1. RbAg2Zn2Br7 in R32: DFT-HSE06 computed least direct gap 3.98 eV, computed band gap with spin-orbit coupling 3.93 eV
2. Ba4BiSbO in I4mm: DFT-HSE06 computed least direct gap 1.12 eV, computed band gap with spin-orbit coupling 0.70 eV, computed least direct gap with spin-orbit coupling 0.70 eV
3. Cs2Ti2S9 in R3: DFT-HSE06 computed least direct gap 2.02 eV, computed band gap with spin-orbit coupling 2.02 eV
4. monoclinic Ho2O3: DFT-r2SCAN (remark: 4f levels left out) computed least direct gap 4.81 eV; vs lab value: Ho2O3 (Ia-3): band gap = 5.42 eV